Ti(CH3)Cp2 adsorbed on Si-terminated TiSi(210) (axes b < c < a) was studied in rev-vdW-DF2, where its minimum adsorbate–surface Ti–Si distance equals 2.68 Å, its minimum adsorbate–surface C–Ti distance equals 2.40 Å, its minimum adsorbate–surface H–Ti distance equals 2.07 Å, its d_max(Ti-C) within the adsorbate equals 2.42 Å and its longest C-C bond length in the adsorbate equals 1.43 Å.